Calculated properties

formula & symmetry & method & remark & result \\
\hline
P6/mmm TaB2(0001) on Pnma YFeO3(110) & - & r2SCAN+rVV10 & this method failed a lab check: work of separation & work of separation (WoS) 2.73 J/m² \\
D019 Ti$_3$Al(0001) on top of orthorhombic LaYO$_3$(110) & - & r2SCAN+rVV10 with HSE06 band edges & this method failed a lab check: a barrier's change between two metals on one substrate & n-SBH 1.84 eV; p-SBH 4.52 eV \\
cubic SnF$_3$(111) covered by hexagonal YSi$_2$(10$\bar{1}$1) & - & r2SCAN+rVV10 & this method failed a lab check: work of separation & work of separation (WoS) 0.751 J/m² \\
Si/SiGe (Ge fraction 0.0625) heterostructure grown on Si$_{0.25}$Ge$_{0.75}$(001) & - & HSE06 + SOC & - & conduction band offset ΔE$_c$ (positive if lower in the first layer) 0.0477 eV; valence band offset ΔE$_v$ (positive if lower in the second layer) -0.0361 eV; calculated band gap of the first layer 0.627 eV; calculated band gap of the second layer 0.639 eV \\
Pa-3 PtP2(110) on Pna21 MgGeN2(010) & - & r2SCAN+rVV10 with HSE06 band edges & - & valence band offset ΔE$_v$ (positive if lower in the substrate) 1.76 eV; conduction band offset ΔE$_c$ (positive if lower in the substrate) -0.650 eV \\
Fe3Cd on amorphous ZrO2 & - & DFT (r2SCAN) & a learned potential made the glass & work function of the separated electrode 3.96 eV; unrelaxed W$_{sep}$ 0.654 J/m² \\
InAs/Zn$_{0.5}$Cd$_{0.5}$Se$_{0.5625}$Te$_{0.4375}$ heterostructure grown on InAs(110) & - & HSE06 + SOC & - & valence band offset ΔE$_v$ (positive if lower in the second layer) 0.463 eV; calculated band gap of the first layer 0.300 eV; calculated band gap of the second layer 1.45 eV \\
rhombohedral RbNdS$_2$(0001) covered by monoclinic TaSb$_2$(001) & - & r2SCAN+rVV10 & this method failed a lab check: work of separation & work of separation (WoS) 0.273 J/m² \\
tetragonal NdOBr(001) covered by hexagonal Ti$_2$AlC(0001) & - & r2SCAN+rVV10 & this method failed a lab check: work of separation & work of separation (WoS) 1.03 J/m² \\
orthorhombic Ca$_2$SnO$_4$(010) covered by orthorhombic LaRh(010) & - & r2SCAN+rVV10 & this method failed a lab check: work of separation & work of separation (WoS) 2.22 J/m² \\
β-BiF$_3$(010) covered by tetragonal Co$_2$B(110) & - & r2SCAN+rVV10 & - & minimum distance across the interface d$_{min}$ 2.00 Å; interfacial dipole shift -0.539 eV \\
Sb on a-HfO$_2$ & - & DFT (r2SCAN) & a learned potential made the glass & work function of the separated electrode 4.38 eV; unrelaxed W$_{sep}$ 0.334 J/m² \\
δ-TaNi$_3$(001) covered by orthorhombic IrSi(101) & - & r2SCAN+rVV10 & - & work of separation (WoS) 4.00 J/m²; minimum distance across the interface d$_{min}$ 2.10 Å; contact potential difference Φ(film) − Φ(substrate) 0.152 eV \\
rhombohedral Al$_2$O$_3$(0001) covered by D03-ordered Fe$_3$Al(111) & - & r2SCAN+rVV10 & - & minimum distance across the interface d$_{min}$ 2.11 Å; interfacial dipole shift 1.01 eV \\
Im-3m Ta(110) on C2/m Al2O3(100) & - & r2SCAN+rVV10 with HSE06 band edges & this method failed a lab check: a barrier's change between two metals on one substrate & n-SBH 1.69 eV; p-SBH 4.95 eV \\
silicon monoselenide & Cmc2$_1$ & r2SCAN+rVV10 & - & K$_0$ 30 GPa \\
Fm-3m Ag(100) on Pnnm PtO2(110) & - & r2SCAN+rVV10 with HSE06 band edges & this method failed a lab check: a barrier's change between two metals on one substrate & n-SBH 1.04 eV; p-SBH 1.07 eV \\
orthorhombic MgSiN$_2$(100) covered by hexagonal GaN(10$\bar{1}$0) & - & r2SCAN+rVV10 & - & work of separation (WoS) 4.13 J/m²; minimum distance across the interface d$_{min}$ 1.78 Å; interfacial dipole shift 0.809 eV \\
bcc Cr(100) covered by cubic LaSe(100) & - & r2SCAN+rVV10 & - & work of separation (WoS) 1.20 J/m²; minimum distance across the interface d$_{min}$ 3.01 Å \\
cubic LaN(100) covered by hexagonal NbN(10$\bar{1}$2) & - & r2SCAN+rVV10 & this method failed a lab check: work of separation & work of separation (WoS) 2.31 J/m² \\
MoS$_2$/WTe$_2$ bilayer & - & r2SCAN+rVV10 with HSE06 band edges & this method failed a lab check: barrier for holes & valence band offset ΔE$_v$ (positive if lower in the top layer) 1.45 eV \\
Pna21 CdP2(100) on R-3c Al2O3(11-23) & - & r2SCAN+rVV10 with HSE06 band edges & - & valence band offset ΔE$_v$ (positive if lower in the substrate) 2.99 eV; conduction band offset ΔE$_c$ (positive if lower in the substrate) -3.09 eV \\
rhombohedral Bi$_2$Te$_2$Se(0001) with a monoclinic HfSe$_3$(001) overlayer & - & r2SCAN+rVV10 with HSE06 band edges & - & valence band offset ΔE$_v$ (positive if lower in the substrate) -0.311 eV; conduction band offset ΔE$_c$ (positive if lower in the substrate) 0.219 eV \\
orthorhombic InGaN$_2$(010) [wurtzite (10-10)] covered by body-centered cubic K(100) & - & r2SCAN+rVV10 & this method failed a lab check: work of separation & work of separation (WoS) 1.14 J/m² \\